[RPBE] 6-atom Cu cluster on TiN(111), with a full layer of O in the places of the next N, and H on one O in three, lowest-energy structure found, unreacted with the surface (remark: the same calculation in r2SCAN+rVV10 missed its lab check; the intact adatom is only metastable; rests on an intact structure that is metastable against reacting with the surface; an idealized termination): binding energy per atom against isolated adatoms (positive if bound) = 1.47 eV, energy to detach one atom as an isolated adatom = 1.82 eV
[r²SCAN+rVV10] a 3-atom Cu cluster on Ru(0001), lowest form found, unreacted with the surface (remark: this method missed its lab check; the program warned about an electronic state): binding energy per atom against isolated adatoms (positive if bound) = 0.21 eV, energy to detach one atom as an isolated adatom = 0.44 eV
[PBEsol] Sn cluster (n = 5) deposited on α-cristobalite SiO2(101) with 4.9 Q³ (single) silanols per nm², lowest-energy structure found, unreacted with the surface (remark: the same calculation in r2SCAN+rVV10 missed its lab check): binding energy per atom against isolated adatoms (positive if bound) = 2.04 eV, energy to detach one atom as an isolated adatom = 2.55 eV, energy to split into adsorbed clusters of 3 and 2 atoms = 4.14 eV
[rev-vdW-DF2] a 4-atom Ta cluster on Si(111), with one CH3 on each top Si atom, lowest form found, unreacted with the surface (remark: the same calculation in r2SCAN+rVV10 missed its lab check; may include a change of the surface itself; rests on an intact structure that is metastable against reacting with the surface): binding energy per atom against isolated adatoms (positive if bound) = 4.36 eV, energy to detach one atom as an isolated adatom = 6.40 eV
[RPBE] Pd cluster with 2 atoms on Cu(100), lowest-energy structure found, unreacted with the surface (remark: the same calculation in r2SCAN+rVV10 missed its lab check): binding energy per atom against isolated adatoms (positive if bound) = 0.08 eV, energy to detach one atom as an isolated adatom = 0.16 eV, binding energy per atom against free atoms (positive if bound) = 2.95 eV
[r²SCAN+rVV10] 5-atom indium nucleus on the clean α-Al2O3(0001) surface, lowest-energy structure found, unreacted with the surface (remark: this method missed its lab check; the flat form isn't level): binding energy per atom against isolated adatoms (positive if bound) = 0.48 eV, energy to detach one atom as an isolated adatom = 0.66 eV, binding energy per atom against free atoms (positive if bound) = 2.26 eV, energy to split into adsorbed clusters of 3 and 2 atoms = 0.98 eV
[RPBE] Ag cluster with 4 atoms on Mo(110), lowest-energy structure found, unreacted with the surface (remark: the same calculation in r2SCAN+rVV10 missed its lab check): binding energy per atom against isolated adatoms (positive if bound) = 0.04 eV, energy to detach one atom as an isolated adatom = 0.09 eV, energy per atom relative to the bulk metal = -0.28 eV, binding energy per atom against free atoms (positive if bound) = 2.30 eV, energy to split into adsorbed clusters of 2 and 2 atoms = 0.09 eV
[PBEsol] tin cluster (n = 6) on a bare TaN(100) substrate in the distorted cubic phase, lowest-energy structure found, unreacted with the surface (remark: the same calculation in r2SCAN+rVV10 missed its lab check; a soft, vacancy-free slab, unlike the real crystal): binding energy per atom against isolated adatoms (positive if bound) = 0.05 eV, energy to detach one atom as an isolated adatom = 0.14 eV, energy to split into adsorbed clusters of 4 and 2 atoms = 0.08 eV, energy to split into adsorbed clusters of 3 and 3 atoms = 0.15 eV
[RPBE] silver cluster (n = 6) on a bare TiC(100) substrate, lowest-energy structure found, unreacted with the surface (remark: the same calculation in r2SCAN+rVV10 missed its lab check): binding energy per atom against isolated adatoms (positive if bound) = 0.53 eV, energy to detach one atom as an isolated adatom = 0.76 eV, energy per atom relative to the bulk metal = 0.47 eV, binding energy per atom against free atoms (positive if bound) = 1.55 eV, energy to split into adsorbed clusters of 4 and 2 atoms = 0.88 eV, energy to split into adsorbed clusters of 3 and 3 atoms = 0.15 eV
[r²SCAN+rVV10] copper cluster (n = 4) on a bare MgO(100) substrate, lowest-energy structure found, unreacted with the surface (remark: this method missed its lab check): binding energy per atom against isolated adatoms (positive if bound) = 1.03 eV, energy to detach one atom as an isolated adatom = 1.63 eV, energy per atom relative to the bulk metal = 1.74 eV, binding energy per atom against free atoms (positive if bound) = 2.39 eV, energy to split into adsorbed clusters of 2 and 2 atoms = 1.44 eV